First-principles data

monoclinic InAlScYN$_4$ in P2/m by HSE -> theoretical band gap 2.60 eV
Ti3Rh3Pt3CuPd2 in P-1 by GGA-PBEsol -> formation energy -0.73 eV/atom
orthorhombic AlRu$_2$Ce$_2$ in Cmce, (1 1 0) surface plane, 10.1 Å film by r²SCAN+SOC -> work function 3.17 eV
tetragonal Zn$_4$AgLa$_5$ in P4/mmm by DFT-LDA -> density of states within about 0.2 eV of the Fermi level 1.043 states/eV per atom
tetragonal Pd$_4$IrMg$_5$ in P4/mmm by BEEF-vdW (remark: doubtful: it includes the strain energy of another functional's geometry) -> formation energy -0.65 eV/atom
cubic AlMn$_2$Mo in Fm$\bar{3}$m, neutral Mn$_\text{Mo}$, 32-atom cell by r²SCAN (remark: doubtful) -> mean outward shift of the defect site's first shell of neighbours -0.035 Å, largest shift of a host atom 0.035 Å
RuWTa$_4$, film, in (110) orientation,, about 9 Å thick, with Os for the outermost Ru by HSE12s -> density of states within about 0.2 eV of the Fermi level 0.537 states/eV per atom
orthorhombic MnCuYTe$_3$ in Cmcm, two-dimensional (2D) nanosheet, 2 layers by PBEsol+DMFT -> largest lasting moment of a d shell in the paramagnet 4.189 μB, largest instantaneous moment of a d shell 4.248 μB
trigonal hafnium diboride (HfB$_2$) in P$\bar{3}$m1, Al$_\text{B}$, 1 in 36 by SevenNet-0 (machine-learned potential) -> substitution energy 3.29 eV
cubic InPtMg in F$\bar{4}$3m, (1 1 0) surface plane, 13.4 Å film by HSE -> work function 3.94 eV
tetragonal La$_2$SrS$_2$F$_4$ in I4/mmm, (1 0 0) surface plane, 8.0 Å film by GGA-PBEsol -> electron affinity 2.57 eV
tetragonal In$_2$AgNaTe$_4$ in I$\bar{4}$, Zn$_\text{Ag}$, 1 in 4 by r²SCAN -> lattice constant a 6.753 Å, lattice constant c 12.71 Å, mean distance from the doped site to its 4 nearest neighbours 2.691 Å, change in volume per atom 0.129 %